compound	space group	theory	density [g/cm³]	mean distance to the nearest neighbour [Å]	mean distance from Se to its 3 nearest neighbours [Å]	mean distance from S to its 3 nearest neighbours [Å]
monoclinic O2 Pt2 S1 Se1	No. 6	rVV10	9.619	2.275	2.442	2.312